TlSbO3 in R-3 (keeping the BiSbO3 lattice) was studied in DFT (PBEsol), where its me* equals 0.74 mₑ.

La3Ti2RuO9 in P4/mmm was studied in r2SCAN meta-GGA, where its N(E) within ~0.4 eV of EF equals 0.303 states/eV per atom.